Simulation summary

[HSE06 hybrid DFT] α-quartz O2Si (P3221, #154), niobium substituting for silicon, charge -1, spin 1, about C2 symmetry, nucleus: O with 2 Si at 1.60 to 1.63 Å, 3.52 Å from the atom with the most spin, mean of 2 alike: net p spin on the atom (in its PAW sphere) = 0.002 electrons